Calculated properties

BaAg6P2 (P4/mmm), K replacing Ba, substitution level 1/4 by DFT-PBEsol -> average DOS within approximately ±0.4 eV of the Fermi level 0.318 states/eV per atom
Sr2Au3Ga4Bi (P-4m2) by r2SCAN+D4 -> average DOS within approximately ±0.4 eV of the Fermi level 0.353 states/eV per atom
LaScNi10 (Pmmm), neutral Ni vacancy (site 1 of 5), 24-atom cell by DFT-r2SCAN -> mean outward NN displacement Δr around the defect -0.053 Å, largest host-atom relaxation distance 0.074 Å
Mn2AsSb (P-6m2), (11-20) face, t_film = 7.5 Å by DFT-HSE06 -> net magnetic moment μ 2.0 μB/atom
La2FeSnO6 (R-3), (11-20) face, t_film = 5.8 Å by r2SCAN+rVV10 (remark: not the ground state) -> net magnetic moment μ 0.4 μB/atom
HfZrB4 (P6/mmm) by DFT-r2SCAN -> average DOS within approximately ±0.2 eV of the Fermi level 0.104 states/eV per atom
NbV2C2 (R-3m), (11-20) surface, 10.5 Å film by DFT-r2SCAN -> surface energy σ 3.3 J/m²
Hf3Pt2NiAl3 (P-62m), (10-10) face, t_film = 18.3 Å by MACE-MPA-0 (machine-learned potential) -> surface energy σ 1.9 J/m²
orthorhombic NiSi (Pnma) by vdW-DF2 -> average DOS within approximately ±0.2 eV of the Fermi level 0.337 states/eV per atom
KScS2 (R-3m), (11-20) face, t_film = 7.6 Å by DFT-HSE06 -> conduction band minimum below the vacuum level 2.1 eV
Cs3TeO3F3 (R3), Cl replacing O, substitution level 1/9 by DFT-PBEsol -> substitutional energy 0.7 eV
BaAg2InSe4 (I-42m), (100) face, t_film = 10.8 Å by DFT-HSE06 (remark: doubtful: it includes the strain energy of another functional's geometry) -> surface energy σ 0.3 J/m²
Fe3Pt4Ni2 (C2/m) by r2SCAN+rVV10 -> average DOS within approximately ±0.2 eV of the Fermi level 0.600 states/eV per atom, spin polarization near the Fermi level -56.88 %, largest local spin magnetic moment μ_spin 3.385 μB
Cs2LiIrBr6 (P-3m1), Se replacing Br, substitution level 1/18 by DFT-HSE06 -> computed largest Eg near the Fermi energy 1.384 eV, computed energy of the lowest unoccupied state relative to the highest occupied state 1.384 eV, net magnetic moment of the simulation cell (spin only) 1 μB, largest local spin magnetic moment μ_spin 0.447 μB
A15 V3Ir (Pm-3n) by BLYP -> average DOS within approximately ±0.4 eV of the Fermi level 0.865 states/eV per atom
CdO (Fm-3m), Na replacing Cd, 12.5% Na doping by DFT-r2SCAN -> lattice parameter a 4.680 Å, average of the 6 shortest interatomic distances from the doping site 2.368 Å, relative change in volume per atom -1.647 %
Hf3Rh4Ni (P4/mmm) by DFT-r2SCAN -> lattice parameter a 4.388 Å, cell length c 6.584 Å, density ρ 13.17 g/cm3, nearest-neighbor distance averaged over all atoms 2.736 Å, average nearest-neighbor distance around Ni (CN = 14) 2.932 Å
hexagonal Tb2O3 by PBEsol+SOC -> average DOS within approximately ±0.2 eV of the Fermi level 2.403 states/eV per atom, largest local spin magnetic moment μ_spin 5.749 μB, largest magnitude of the atomic orbital moment μL 1.708 μB
In3Ga3S2Se4 (P3m1), neutral Ga vacancy (site 2 of 3), 36-atom cell by HSE06+D3(BJ) (remark: doubtful) -> net magnetic moment of the simulation cell (spin only) 0.500 μB, largest local spin magnetic moment μ_spin 0.043 μB
NaMg2AlSe4 (I-42m), (100) face, t_film = 9.4 Å by SOGGA -> ionization potential (IP) 5.5 eV
ZrTi2N3 (P-3m1), O replacing N (site 2 of 4), substitution level 1/24 by DFT-r2SCAN -> substitutional energy -1.7 eV
BaSrAl4 (F-43m), neutral Ba monovacancy, vs. pure elements, 24 atoms/cell by DFT (LDA) (remark: doubtful: it includes the strain energy of another functional's geometry) -> formation enthalpy 2.3 eV
Ca2MgZn3 (R-3m), Cd replacing Zn, substitution level 1/12 by MGGAC -> average DOS within approximately ±0.4 eV of the Fermi level 0.536 states/eV per atom
MgZn3Ga2 (Immm), Ca substituting for Mg, 1 in 6 by DFT-r2SCAN -> average DOS within approximately ±0.4 eV of the Fermi level 0.249 states/eV per atom
ULa2O6 (P-3m1), (11-20) face, t_film = 3.9 Å by MGGAC -> conduction band minimum below the vacuum level 3.3 eV
CoPt5 (P-62m), Al replacing Pt (next to 2 Co and 10 Pt), substitution level 1/30 by optPBE-vdW (remark: doubtful: it includes the strain energy of another functional's geometry) -> substitutional energy -2.5 eV
Cd8S6TeSe (Pm) by SCAN -> harmonic mean of the directional hole effective masses 0.307 m_e, median ħω of optical transitions 5.553 eV
ZrFeOs2B2 (Cmmm) by DFT-HSE06 -> average DOS within approximately ±0.4 eV of the Fermi level 0.249 states/eV per atom, spin polarization near the Fermi level 14.15 %, largest local spin magnetic moment μ_spin 2.472 μB
chalcopyrite GaAlAs2 (I-42d), (110) surface, 18.0 Å film by WC (remark: doubtful: it includes the strain energy of another functional's geometry) -> surface energy σ 0.8 J/m²
Ti5Mn4Co (P4/mmm), neutral Ti monovacancy (site 2 of 3), 40 atoms/cell by DFT-r2SCAN (remark: doubtful) -> average DOS within approximately ±0.4 eV of the Fermi level 0.848 states/eV per atom, spin polarization near the Fermi level -43.19 %, net magnetic moment of the simulation cell (spin only) 19.21 μB, largest local spin magnetic moment μ_spin 2.826 μB
Sc2AlN3 (I4/mmm) by DFT-PBEsol -> modulus of rigidity (Hill average) 166.8 GPa, polycrystalline Young's modulus (Hill) 398.5 GPa, elastic stiffness c11 447.6 GPa, elastic stiffness c12 68.08 GPa, elastic stiffness c13 130.0 GPa, elastic stiffness c33 407.8 GPa
CeP2 (P2_1/c) by DFT-PBEsol -> shortest interatomic distance 2.232 Å